First-principles data

## Co2Cu [P-3m1, No. 164]
DFT (PBEsol) results
magnetic moment: 1.05 μB/atom

## SrFeNO2 [P4/mmm, No. 123]
DFT (r2SCAN) results
magnetic moment: 0.53 μB/atom

## Sr2HfFeO6 [Fm-3m]
TPSS results
magnetic moment: 0.20 μB/atom

## NiCo2O4 [Fd-3m]
MS2 results
magnetic moment: 0.29 μB/atom
lab value: saturation moment per atom = 0.214 μB (spinel)

## Sr2FeTaO6 [P4/mmm, No. 123]
DFT (LDA) results
magnetic moment: 0.37 μB/atom

## CoCu [Cmme, No. 67]
DFT (PBEsol) results
magnetic moment: 0.86 μB/atom

## O3-NaNiO2 [R-3m]
DFT (LDA) results
magnetic moment: 0.25 μB/atom

## LiGdSe2 [R-3m, No. 166]
RPBE+U results
magnetic moment: 1.75 μB/atom

## FeSe [P63mc, No. 186]
rev-vdW-DF2 results
magnetic moment: 0.61 μB/atom

## MnCoNi6 [P4/mmm, No. 123]
DFT (PBE) results
magnetic moment: 1.14 μB/atom

## Ru3Sn2 [R-3m, No. 166]
SCAN results
magnetic moment: 0.34 μB/atom

## Eu2Al2GeS7 [P-421m, No. 113]
PBE+U results
magnetic moment: 1.17 μB/atom